Calculations on H-decorated N_Si near the interface of SiO$_2$ on Si(001), interface model 3 (7.3 Å into the Si from interface 1) with DFT (r2SCAN) (remark: one site in one model; not checked against measurements) yield an E$_b$(H) at constant q = +1 (vs. free H atom, E$_b$ > 0 means bound) of 2.37 eV.

Calculations on F⁻-induced Si–Si bond scission in the silicon model cluster Si(OH)$_3$–SiF$_3$ in water (3 further explicit waters, etchant at 1 mol/L, associative path) with B3LYP-D4/C-PCM (remark: this method missed its lab check) yield a ΔG at 25 °C from the lower to the upper of the two points defining the ωB97M-V barrier of 31.2 kJ/mol.

Calculations on a Zn atom (bonded to 4 O at 1.85 to 2.13 Å) in amorphous InGaZnO_x (In/Ga/Zn molar ratio 2/3/1) (defect-free, quenched sample 8) with LAK on r2SCAN geometries (remark: such values missed their lab check; a learned potential made the glass) yield a nuclear quadrupole coupling constant C_Q of ⁶⁷Zn of -33.7 MHz.

Calculations on the reaction Ni(tmeda)Cl2* → Ni(tmeda)Cl* + Cl* on Al/Ni-terminated NiAl(110) precovered with 6.1 Cl per nm² (1.64 nm² cell, tmeda: tetramethylethylenediamine) with harmonic transition-state theory on RPBE//rev-vdW-DF2 (remark: the barrier may be too high, as the path starts above the reactants' lowest state; the layer rearranges into a higher form than its reference, and a lower one may exist; the search may have missed a lower arrangement of the layer; no saddle was found on the path; may be too fast, as any rise to the separated fragments isn't counted; may be bound too weakly, as this method favours another spin) yield a log10 of the forward rate coefficient in s⁻¹ at 200 °C of -0.1, a log10 of the forward rate coefficient in s⁻¹ at 300 °C of 2.4 and a log10 of the forward rate coefficient in s⁻¹ at 400 °C of 4.1.

Calculations on a bilayer of SnSSe (S-Sn-Se from the bottom) in AbC BcA stacking (sites lettered from the bottom, anions in capitals) with r2SCAN+rVV10 yield a van der Waals gap (distance between facing atomic planes) of 3.182 Å, an interlayer shear mode frequency in the rigid-layer approximation of 14.2 1/cm and an interlayer breathing frequency ω$_{LB}$ in the rigid-layer model of 27.9 1/cm.

Calculations on (Ca, Sn) co-doped layered hexagonal GaN with 8.33% Ca and 8.33% Sn on the cation sites, layers held flat (stress-free, one quasi-random Ga40Ca4Sn4N48 cell) with DFT (r2SCAN) (remark: not checked against measurements) yield an a lattice parameter of 3.398 Å and a unit-cell parameter c of 4.721 Å.

With BEEF-vdW on rev-vdW-DF2 geometries, we obtain for an ordered monolayer of the carboxylic acid C12H25NO2 (R-COOH → RCOO* + H*, R = 11-aminoundecyl, H* on a surface anion) on clean rutile TiO$_2$(110) (3.49 molecules per nm², 2 per cell) (remark: not checked against measurements; sensitive to the slab's thickness; protons moved, so the layer isn't quite the equation's product) a ΔE$_{rxn}$ per molecule (vs uncoated surface + gas, negative if favourable) of -1.98 eV.

Calculations on the band of the antisymmetric Ti-N stretch of N bonded to two C, Ir and Ti (mixed with the skeletal bend at N bonded to two C, Ir and Ti; one mode per cell) at the reacting site after the step Ti(NMe2)4 → Ti(NMe2)3* + NMe2* on uncovered (111) face of iridium (1.0 nm² cell) with rev-vdW-DF2 (remark: not checked against measurements; the product may have lower forms) yield an IR intensity per cell with the field normal to the surface of 0.1 km/mol.

Calculations on an O atom (bonded to 1 In and 2 Ga; 3.71 Å from the defect) at interstitial H (charge -1; as a hydroxyl; nearest metals In at 2.4 Å, Ga at 2.6 Å, In at 2.8 Å, Ga at 3.1 Å and Ga at 3.3 Å) in amorphous In-Ga oxide (In:Ga = 1:1) with HSE06 on r2SCAN geometries (remark: such values missed their lab check; a learned potential made the glass; metals trap two of the electrons, and in HSE06 such forms are almost never as stable as charge +1) yield a ¹⁷O quadrupole coupling constant (C_Q) of 5.23 MHz.

With rev-vdW-DF2, we obtain for a 6-layer stack of MoS2 in AbA CaC AbA CaC AbA BcB stacking (sites lettered from the bottom, anions in capitals) (remark: not checked against measurements) an interlayer distance between the facing atomic planes of layers 1 and 2 from the bottom of 3.017 Å, an interlayer distance between the facing atomic planes of layers 2 and 3 from the bottom of 3.016 Å, an interlayer distance between the facing atomic planes of layers 3 and 4 from the bottom of 3.015 Å, an interlayer distance between the facing atomic planes of layers 4 and 5 from the bottom of 3.016 Å and an interlayer distance between the facing atomic planes of layers 5 and 6 from the bottom of 3.016 Å.

Calculations on an F atom (bonded to C; 2.2 Å above the adsorbate-free surface's top heavy atom; one of 3 alike) of intact adsorbed hexafluoroacetylacetone (enol) on β-Si$_3$N$_4$(0001) surface with 6.0 NH$_2$ and 6.0 NH groups per nm² (coverage 0.67 per nm²) with r2SCAN ΔSCF on r2SCAN+rVV10 geometries (remark: not checked against measurements; at best metastable, as a reacted form is lower) yield a core-level F 1s binding-energy shift (relative to F bonded to C in gaseous Hhfac, F-C 1.35 Å) of -3.16 eV, an initial-state part of the F 1s shift (relative to F bonded to C in gaseous Hhfac, F-C 1.35 Å) of -2.16 eV and a final-state (screening) part of the F 1s shift (relative to F bonded to C in gaseous Hhfac, F-C 1.35 Å) of -1.00 eV.

With hybrid DFT (HSE06), we obtain for an O vacancy with added N near the interface of amorphous HfO2 on amorphous SiO2 (1.5 Å into the amorphous SiO2 from interface 1) (remark: one site in one model; this method missed its lab check) an isotropic hyperfine coupling constant A$_{iso}$ of the 14N nucleus with the most spin density, charge state 0 of 27.7 MHz.

With PBEsol on HSE06 geometries, we obtain for a nearest-neighbor Be$_\text{Al}$–Sc$_\text{Al}$ pair in wurtzite AlN in P6$_3$mc (charge 0, spin 1/2, about C1 symmetry, nucleus: Sc with 4 N at 2.04 to 2.08 Å, part of the defect, 3.78 Å from the atom with the most spin) (remark: transition-metal guests' couplings missed their lab check) an isotropic ⁴⁵Sc hyperfine coupling constant A$_{iso}$ of -0.07 MHz and an axial ⁴⁵Sc HFC parameter b (A$_∥$ = A$_{iso}$ + 2b) of 0.73 MHz.

With ωB97M-V/SMD//B3LYP-D4, we obtain for the aqueous cleavage of the Si-C bond of Si(OH)2-CH2 in the ring Si(OH)2CH2(SiH2CH2) (a cluster model of SiC or SiCO) by water (3 further explicit waters, in pure water, an alternative to the lowest path found, associative path) (remark: this method missed its lab check) a Gibbs free energy barrier at 25 °C (largest rise from the reactants or any preceding minimum) of 126.9 kJ/mol.

Calculations on Pca2₁ ZrO$_2$ with La on 6.25% and Ta on 6.25% of the cation sites (clamped to the polar phase's (001) plane at -2% biaxial strain, in its own lowest orientation, one quasi-random Zr28La2Ta2O64 cell) with HSE06 on r2SCAN+rVV10 geometries (remark: not checked against measurements) yield a ΔE$_{HOMO}$ relative to the polar Pca2_1 film, aligned at the anions of -0.05 eV and a ΔE$_C$ relative to the polar Pca21 film (aligned at the anions) of -0.06 eV.

Calculations on an In atom (bonded to 6 O; 3.65 Å from the defect) at an O vacancy (charge 0; the missing O was bonded to 1 In and 2 Zn; nearest metals In at 1.3 Å, Zn at 1.7 Å, Zn at 2.7 Å, Zn at 2.8 Å and Zn at 3.2 Å) in amorphous In-Ga-Zn oxide (In:Ga:Zn = 5:1:6) with HSE06 on r2SCAN geometries (remark: such values missed their lab check, which had only other elements; a learned potential made the glass; includes a lasting rearrangement of the glass) yield a ¹¹⁵In NMR quadrupolar coupling parameter C_Q of -144 MHz.

Calculations on the reactant complex of the gas-phase protolysis Ru(acac)2(CO)2 + H2O2 → Ru(acac)(OOH)(CO)2 + Hacac (singlet; Hacac: acetylacetone (enol), acac: acetylacetonate) with PBE0-D3(BJ)//ωB97X-D3(BJ) (remark: not checked against measurements) yield an enthalpy at 298 K with respect to the infinitely separated reactants of -40.9 kJ/mol.

With r2SCAN+rVV10, we obtain for the initially bare bixbyite Y$_2$O$_3$(111) surface at an adsorbed HBr coverage of 1.5 nm⁻² (1.94 nm² cell) a number of broken back bonds per cell of 0.

Calculations on an O atom (bonded to 1 Ga and 3 Zn; 3.58 Å from the defect) at an O vacancy (charge +2; the missing O was bonded to 1 Ga and 2 Zn; nearest metals Zn at 2.0 Å, Ga at 2.0 Å, Zn at 2.2 Å, Ga at 3.2 Å and Zn at 3.2 Å) in non-crystalline Ga-Zn oxide of metal composition Ga:Zn = 1:2 with DFT (r2SCAN) (remark: such values missed their lab check; a learned potential made the glass; includes a lasting rearrangement of the glass) yield a ¹⁷O quadrupole coupling constant (C_Q) of 3.08 MHz and an electric field gradient asymmetry parameter of 0.78.

Calculations on the band of the Si-O stretch of OH bonded to Si (the lower in wavenumber of 2 such; 2 modes per cell) at the reacting site after the step O-H* + Mo(NMe2)4 → O-Mo(NMe2)3* + HNMe2 on α-cristobalite SiO$_2$(101) with a single-silanol density of 4.9 nm⁻² (1.6 nm² cell) with rev-vdW-DF2 (remark: the product may have lower forms) yield a mean length of the bonds involved in the stretch of 1.643 Å.

Calculations on an N atom (in C6H4N3; bonded to 2 N, and to Hf of the surface) of reacted benzotriazole (split into C6H4N3 (on Hf) and H (on O)) on clean monoclinic HfO$_2$($\bar{1}$11) surface (coverage 0.76 per nm²) with PBEsol ΔSCF on r2SCAN+rVV10 geometries (remark: not checked against measurements; other products may be lower) yield a core-level N 1s binding-energy shift (relative to N bonded to 2 N in gaseous benzotriazole) of -0.90 eV.

Calculations on (Li, In) co-doped layered hexagonal ZnO with 16.7% Li and 16.7% In on the cation sites, layers held flat (stress-free, one quasi-random Zn32Li8In8O48 cell) with DFT (r2SCAN) (remark: not checked against measurements) yield an energy referenced to the wurtzite polymorph of 50.8 meV per formula unit.

With DFT (r2SCAN), we obtain for Si-site Mg at the Si core of the 90° Lomer dislocation in cubic SiC in F$\bar{4}$3m (Burgers vector 1/2⟨110⟩, line along ⟨110⟩, glide plane (001), core structure: 5/7 ring, one defect per 12.3 Å of line) (remark: the crystal between the cell's cores is strongly sheared) a d$_{min}$(Mg–X) in bulk, X = any neighboring atom, charge state -1 of 2.06 Å, a Löwdin partial charge of Mg in the bulk for the -1 charge state of 1.55 e and a Hirshfeld moment on the Mg atom in the bulk crystal (q = -1) of 0.06 μB.

With G0W0@ωB97X-D3(BJ)//ωB97X-D3(BJ), we obtain for gaseous SbCl2Br (name: bromodichloroantimony) a binding energy of the occupied level numbered 1 from the HOMO, degenerate sets counted once of 10.4 eV.